Simulation summary

Task: estimate the HSE06 + SOC result for the InAlAs (In fraction 0.5625)/InGaAs (In fraction 0.625) heterojunction, strained to InP (001).
Answer: electron barrier from the first layer into the second -0.512 eV, hole barrier from the first layer into the second -0.246 eV, calculated first layer's gap 1.29 eV and calculated second layer's gap 0.536 eV

Task: estimate the a dielectric-dependent hybrid + SOC result for the Ba₀.₅Sr₀.₅Hf₀.₅Sn₀.₅O₃/PbZr₀.₅Hf₀.₅O₃ heterojunction, strained to LaInO₃ (001) (remark: this method failed a lab check: barrier for electrons).
Answer: electron barrier from the first layer into the second -1.81 eV

Q: What does HSE06 + SOC give for the GaAs/GaP heterojunction, strained to GaAs₀.₅P₀.₅ (110)?
A: The electron barrier from the first layer into the second is 0.110 eV, the hole barrier from the first layer into the second is 0.559 eV, the calculated first layer's gap is 1.43 eV and the calculated second layer's gap is 2.10 eV.

Task: estimate the HSE06 + SOC result for Ge/In0.125Al0.0625Ga0.8125As0.4375P0.5625 on GaAs(110) (remark: this method failed a lab check: barrier for electrons).
Answer: electron barrier from the first layer into the second 0.174 eV